Mo(CO)⁻ formation by electron attachment to gas-phase MoH(CO) with loss of a neutral hydrogen atom
functional: B2GP-PLYP-D3(BJ)//ωB97X-D3(BJ)
remark: not checked against measurements; a ground state's spin is unsure
E<sub>th</sub> (thermochemical, 0 K): 2.03 eV

4-atom antimony nucleus on the surface of monolayer MoS<sub>2</sub>, lowest-energy geometry found, no chemical reaction with the support
functional: PBEsol
remark: the same calculation in r2SCAN+rVV10 missed its lab check
energy released per atom when isolated adatoms aggregate into the cluster (positive if exothermic): 2.22 eV
ΔE for detaching one adatom to infinite separation on the surface: 3.72 eV
cohesive energy per atom of the adsorbed cluster, including its bonding to the surface, vs. free atoms (positive = bound): 2.69 eV
dissociation energy into adsorbed 2-atom and 2-atom clusters: 3.41 eV

aqueous Si–N bond cleavage in Si(NH<sub>2</sub>)<sub>3</sub>-NH<sub>2</sub> (Si3N4 cluster model) by H2O with the assistance of H<sub>3</sub>PO<sub>4</sub>, 3 additional explicit water molecules, 1 M etchant, associative mechanism
functional: DLPNO-CCSD(T)/CBS//B3LYP-D4 plus ωB97M-V/SMD solvation
remark: this method missed its lab check; the change with temperature is unreliable; ωB97M-V's Si-N barriers are far below those from measured etch rates
log10 of the per-bond transition state theory rate in s⁻¹ at 80 °C in 1 M etchant: 6.0
log10 of the per-bond transition state theory rate in s⁻¹ at 160 °C in 1 M etchant: 6.3

amorphous Ga-Zn oxide (Ga:Zn = 1:1), Ga atom (bonded to 4 O; 3.27 Å from the defect) at an O vacancy holding one H (charge -1; as H on metal; the missing O was bonded to 2 Ga and 1 Zn; nearest metals Ga at 1.9 Å, Zn at 1.9 Å, Ga at 2.4 Å, Zn at 3.2 Å and Ga at 3.3 Å)
functional: r2SCAN
remark: such values missed their lab check; a learned potential made the glass; metals trap two of the electrons, and in HSE06 such forms are almost never as stable as charge +1
quadrupole interaction constant C_Q of the ⁷¹Ga nucleus: 13.6 MHz
η (EFG): 0.23

hydroxylated α-Al<sub>2</sub>O<sub>3</sub>(0001) surface with 15.3 bridging OH groups per nm², band of the symmetric C-H stretch of CH3 bonded to Si (3 modes per cell) at the reacting site after the step O-H* + SiMe3Cl → O-SiMe3* + HCl, 1.4 nm² per periodic cell
functional: HSE06-D3(BJ)
remark: such values missed their lab check in r2SCAN+rVV10; the product may have lower forms
intensity-weighted mean harmonic frequency: 3034 cm⁻¹

amorphous Si<sub>3</sub>N<sub>4</sub>, surface groups: 4.3 NH<sub>2</sub>/nm² + 4.3 NH/nm², RuO4 adsorbed on a full inhibitor layer of methanesulfonic acid (bound by MeSO3H + NH2* → CH3SO3* + NH3; 3.4 per nm²), less one molecule per cell,, in-plane cell area 1.16 nm²
functional: transition-state theory on r2SCAN+rVV10
remark: not checked against measurements; one patch of a glass that a learned potential made; the slab has a lower form; with estimated vibrations
Arrhenius desorption activation energy of the intact molecule at 250 °C: 0.60 eV
log10 of the desorption prefactor of the molecularly adsorbed species in s⁻¹ at 250 °C: 15.4
log10[k<sub>des</sub>,mol (s⁻¹)] at 150 °C: 8.2
log10[k<sub>des</sub>,mol (s⁻¹)] at 250 °C: 9.6
log10[k<sub>des</sub>,mol (s⁻¹)] at 350 °C: 10.5

otherwise clean Si(001)-2×1, reaction GeH3* → GeH2* + H* (decomposition of an adsorbed fragment; the group's H moves to a surface Si atom that is three or more bonds from its site, and its Ge atom bonds to a surface Si atom that is two bonds from its site) at the two atoms of one dimer (Si-GeH3 and Ge-H), 2.36 nm² cell
functional: r2SCAN+rVV10
remark: not checked against measurements; a bare dimer is flat rather than buckled in some state
reaction energy for forming the product at the most favourable site found: -1.04 eV

Rh (Fm-3m), freestanding (100) thin film (t = 0.76 nm), slab of 4 atomic layers, ordered Cl adlayer (6.9 atoms/nm²) on the top surface
functional: RPBE on rescaled r2SCAN geometries
remark: this method missed its lab check on elements' work functions
average work function of the top and bottom surfaces: 5.21 eV